H-atom loss from the weakly bound gas-phase complex CH3Br⁻ to give CH2Br⁻ by ωB97M-V//ωB97X-D3(BJ) (remark: not checked against measurements) => dissociation energy at 0 K 3.82 eV
gas-phase dissociation Sn(NEtMe)4⁺ → Sn(NEtMe)3 + NEtMe⁺ (rearranged) by ωB97M-V//ωB97X-D3(BJ) (remark: not checked against measurements) => dissociation energy at 0 K 0.79 eV
Cl atom loss from gas-phase GeHFCl⁻ to give GeHF⁻ by ωB97M-V//ωB97X-D3(BJ) (remark: not checked against measurements) => dissociation energy at 0 K 4.50 eV
gas-phase dissociation CH2SiMe3⁻ → CH3Si(CH)(CH3)2 + H⁻, parent molecule: trimethylsilylmethyl radical by ωB97M-V//ωB97X-D3(BJ) (remark: not checked against measurements) => dissociation energy at 0 K 4.46 eV
gas-phase dissociation La(CF3)2⁻ (rearranged) → La(CF3) + CF3⁻ by ωB97M-V//ωB97X-D3(BJ) (remark: not checked against measurements; spin-contaminated) => dissociation energy at 0 K 4.53 eV
gas-phase elimination of the OH⁻ anion from SnCl(OH)2⁻ to leave SnCl(OH) by ωB97M-V//ωB97X-D3(BJ) (remark: not checked against measurements) => dissociation energy at 0 K 3.50 eV
gas-phase dissociation In(NMe2)3⁻ → In(NMe2)2 + NMe2⁻ by ωB97M-V//ωB97X-D3(BJ) (remark: not checked against measurements) => dissociation energy at 0 K 2.76 eV
the gas-phase dissociation Pt(OAc)2⁺ → Pt(OAc)⁺ + OAc by ωB97M-V//ωB97X-D3(BJ) (remark: not checked against measurements) => dissociation energy at 0 K 4.03 eV
dissociation of (SiCl3)2O⁺ into SiCl3O and SiCl3⁺ in the gas phase, parent molecule: hexachlorodisiloxane by ωB97M-V//ωB97X-D3(BJ) (remark: not checked against measurements) => dissociation energy at 0 K 2.82 eV
gas-phase dissociation TeMe(NCO)⁻ → Te(NCO)⁻ + CH3 by ωB97M-V//ωB97X-D3(BJ) (remark: not checked against measurements) => dissociation energy at 0 K 1.19 eV
gas-phase dissociation Si(iBu)F2⁻ → Si(iBu)F⁻ + F by ωB97M-V//ωB97X-D3(BJ) (remark: not checked against measurements) => dissociation energy at 0 K 6.46 eV
the gas-phase dissociation ZrCl2(OMe)2⁻ → ZrCl2(OMe) + OCH3⁻ by ωB97M-V//ωB97X-D3(BJ) (remark: not checked against measurements) => dissociation energy at 0 K 3.90 eV
the gas-phase dissociation AlH3(OMe2)⁺ → AlH3 + Me2O⁺ by ωB97M-V//ωB97X-D3(BJ) (remark: not checked against measurements) => dissociation energy at 0 K 2.00 eV
the gas-phase dissociation B(OMe)3⁺ → B(OMe)2⁺ + OCH3 by ωB97M-V//ωB97X-D3(BJ) (remark: not checked against measurements) => dissociation energy at 0 K 1.65 eV
gas-phase dissociation C2F5CH=CH2⁺ → C2F5 + C2H3⁺, parent molecule: 3,3,4,4,4-pentafluoro-1-butene by ωB97M-V//ωB97X-D3(BJ) (remark: not checked against measurements) => dissociation energy at 0 K 2.20 eV
gas-phase dissociation Sn(nBu)Cl3⁻ → SnCl3 + nBu⁻ by ωB97M-V//ωB97X-D3(BJ) (remark: not checked against measurements) => dissociation energy at 0 K 4.61 eV
formation of the O⁺ fragment ion from gaseous RuOI⁺ by neutral loss of RuI by ωB97M-V//ωB97X-D3(BJ) (remark: not checked against measurements; a ground state's spin is unsure; spin-contaminated) => dissociation energy at 0 K 9.26 eV
gas-phase dissociation SnMe3F⁻ → SnMe3⁻ + F by ωB97M-V//ωB97X-D3(BJ) (remark: not checked against measurements; the ion is at best metastable; a dipole-bound anion wouldn't show in this basis) => dissociation energy at 0 K 3.57 eV
gas-phase dissociation Htfac⁻ → CF3C(OH)CHCO + CH3⁻, parent molecule: trifluoroacetylacetone (enol) by ωB97M-V//ωB97X-D3(BJ) (remark: not checked against measurements) => dissociation energy at 0 K 4.60 eV
gas-phase dissociation AsH2(NHtBu)⁺ → AsH2 + NHtBu⁺ (rearranged) by ωB97M-V//ωB97X-D3(BJ) (remark: not checked against measurements; the ion is at best metastable) => dissociation energy at 0 K -0.50 eV
formation of the O⁺ fragment ion from gaseous SbO(OH)⁺ by neutral loss of Sb(OH) by ωB97M-V//ωB97X-D3(BJ) (remark: not checked against measurements) => dissociation energy at 0 K 8.80 eV
gas-phase dissociation Si(nBu)Cl3⁻ → SiCl3 + nBu⁻ by ωB97M-V//ωB97X-D3(BJ) (remark: not checked against measurements) => dissociation energy at 0 K 4.27 eV
gas-phase dissociation BMe(NEt2)⁻ → B(NEt2) + CH3⁻ by ωB97M-V//ωB97X-D3(BJ) (remark: not checked against measurements; more diffuse functions might bind the anion more; the ion is at best metastable) => dissociation energy at 0 K 2.71 eV
the gas-phase dissociation GeMeEt⁺ → GeEt⁺ + CH3 by ωB97M-V//ωB97X-D3(BJ) (remark: not checked against measurements) => dissociation energy at 0 K 1.79 eV